compound	symmetry	system	method	remark	result
zinc-blende gallium phosphide	-	phosphorus monovacancy (V_{P}), charge +1, atom: Ga with 3 P at 2.31 Å, 2.7 Å from the defect	r²SCAN	the vacancy's electrons may be shared out unevenly	Bader charge of Ga (ground state) 0.72 e; change in the Bader charge of Ga (from the perfect crystal) -0.08 e
melt-quenched amorphous InGaZnO₄ (quench rate 3 K/ps)	-	O atom (bonded to 1 In, 1 Ga and 2 Zn; 3.23 Å from the defect) at interstitial H (charge -1; as H on metal; nearest metals Zn at 1.8 Å, In at 2.0 Å, In at 2.4 Å, Ga at 2.7 Å and Ga at 2.7 Å)	HSE06 on r2SCAN geometries	such values missed their lab check; a learned potential made the glass; usually not the lowest form at this charge	quadrupole coupling C_Q of ¹⁷O 3.59 MHz
ordered Hf₀.₅Zr₀.₅O₂	#65	carbon atom occupying a zirconium lattice site (C_{Zr})	DD-RSH-CAM	-	distance from the C atom to its nearest neighbour, O (charge -2) 1.17 Å; displacement of the C atom from the lattice site (charge -2) 0.72 Å
a-Ta₂O₅ surface, OH coverage 4.7 nm⁻²	-	reaction O-Hf(C5H5)(NMe2)2* + H2O → O-Hf(C5H5)(NMe2)(OH)* + HNMe2 (co-reactant's ligand exchange; following O-H* + HfCp(NMe2)3 → O-Hf(C5H5)(NMe2)2* + HNMe2; the grafted Hf is bonded to one O of the surface), 1.27 nm² cell	transition-state theory on r2SCAN+rVV10	this method missed its lab check on barriers; a higher saddle may lie on the way; a lower path may exist; one patch of a glass that a learned potential made; the barrier may be largely the molecule's release from another site; the products lie above the transition state	log10 of the rate of crossing the barrier in s⁻¹ (from the gas at 1 Torr, per free site, 100 °C) 5.0; log10 of the rate of crossing the barrier in s⁻¹ (from the gas at 1 Torr, per free site, 200 °C) 4.3; log10 of the rate of crossing the barrier in s⁻¹ (from the gas at 1 Torr, per free site, 300 °C) 3.8; log10 of the rate of crossing the barrier in s⁻¹ (from the gas at 1 Torr, per free site, 400 °C) 3.4; log10 of the rate constant of crossing the barrier in s⁻¹ (from the adsorbed state, 100 °C) 5.9; log10 of the rate constant of crossing the barrier in s⁻¹ (from the adsorbed state, 200 °C) 7.2
the reaction RuOF4* + AlH2* → RuOF3* + AlH2F* on Ru(0001)	-	-	harmonic transition-state theory on r2SCAN+rVV10//rev-vdW-DF2	the same calculation in rev-vdW-DF2 missed its lab check on barriers; further bonds break past the saddle	log10 of the backward rate constant in s⁻¹ (300 °C, per site at unit coverages) -8.0
Al(CH3)3 adsorbed on Al-terminated Al3Ta(110)	-	-	detailed balance with unit sticking on r2SCAN+rVV10//rev-vdW-DF2	the same calculation in rev-vdW-DF2 missed its lab check on binding energies; some starts fell apart, so it may be short-lived	log10 of the desorption rate constant in s⁻¹ (200 °C) 4.2; log10 of the desorption rate constant in s⁻¹ (300 °C) 6.6; log10 of the desorption rate constant in s⁻¹ (400 °C) 8.3
Al monovacancy on the Ca termination of C15-type Al₂Ca(111)	-	top atoms shifted to the lowest form found in the cut's own cell	RPBE	not checked against measurements; this form of the face wouldn't be stable in equilibrium	effective formation energy (against the bulk, stoichiometric crystal at 300 °C) 1.24 eV
bare (110) face of molybdenum	-	reaction Mo(NtBu)2(NMe2)2 → Mo(NtBu)2(NMe2)* + NMe2* (Mo(NtBu)2(NMe2)2 = bis(tert-butylimido)bis(dimethylamido)molybdenum) at a full inhibitor layer of pyridine (bound by pyridine → C5H4N* + ½ H2; 4.6 per nm²), less one molecule per cell,, 1.54 nm² cell, gas at 10 Pa	transition-state theory on optB88-vdW//r2SCAN+rVV10	not checked against measurements; from a constrained structure, not a true saddle; its electronic state is in doubt; the top may be a constrained point on the way into the layer; with estimated vibrations	Arrhenius activation energy of the reaction from the adsorbed state (250 °C) 2.26 eV; log10 of the rate constant of the reaction from the adsorbed state in s⁻¹ (250 °C) -12.2
the gas-phase reaction Si(CH3)3(N(CH3)2) + cyclo[OSiH2OSiH2OSiH2OSiH2] → Si(CH3)3(OSiH2OSiH2OSiH2OSiH2N(CH3)2)	-	second reactant: a molecular model of a siloxane ring of four Si; surface modeled: silica	ωB97X-D3(BJ)	-	reaction entropy at 298 K and 1 bar -178.5 J/(mol K); zero-point contribution to the reaction enthalpy 4.7 kJ/mol
gaseous Ta(CF3)F4	-	name: tetrafluoro(trifluoromethyl)tantalum	ωB97M-V//ωB97X-D3(BJ)	-	Ta 5d share of the extra electron's orbital in the relaxed anion 66 %; F 2p share of the extra electron's orbital in the relaxed anion 14 %; Ta 6s share of the extra electron's orbital in the relaxed anion 12 %; share of the extra electron's orbital in the relaxed anion that lies outside the free atoms' occupied shells 6 %; root-mean-square radius of the extra electron's orbital in the relaxed anion 1.5 Å
free-standing (100) nanosheet of β-Ga₂O₃ (C2/m) containing 6 layers of cations	-	indexed on a 12.2 × 3.0 × 5.8 Å cell, 2×1 cell, with 1 NH3 taken up on each face per 35 Å² cell	LDA on r2SCAN+rVV10 geometries	not checked against measurements	surface energy (mean of both faces, relative to the crystal and free NH3 at 0 K) 0.28 J/m²; energy relative to the bulk β (C2/m) phase and free NH3 at 0 K 51.3 meV per cation; energy change from the bare film (per NH3 taken up, negative if favorable) -1.093 eV
c-silicon	-	aluminum-iron pair (Al_{Si}–Feᵢ), charge 0, spin 3/2, about Cs symmetry, nucleus: Fe with 9 Si at 2.45 to 2.80 Å and 1 Al at 2.46 Å, part of the defect and with the most spin	DD-PBE0 on HSE06 geometries	-	net spin on the atom (in its Voronoi cell) 2.544 electrons